First-principles data

Compound  Symmetry  Functional  Result
Ta₂MoTe₆  No. 12  r²SCAN+rVV10  mean Bader effective charge QB of Ta 1.32 e; mean Bader effective charge QB of Mo 0.53 e; mean Bader effective charge QB of Te -0.53 e
Sr₂RhC₂  No. 164  r2SCAN meta-GGA  mean Bader effective charge QB of Sr 1.35 e; mean Bader effective charge QB of Rh -0.94 e; mean Bader effective charge QB of C -0.88 e
TlInF3  I4/mmm  r2SCAN meta-GGA  mean Bader effective charge QB of Tl 0.87 e; mean Bader effective charge QB of In 1.54 e; mean Bader effective charge QB of F -0.80 e
Pd₃InO₆  No. 65  r2SCAN meta-GGA  mean Bader effective charge QB of Pd 1.24 e; mean Bader effective charge QB of In 1.95 e; mean Bader effective charge QB of O -0.94 e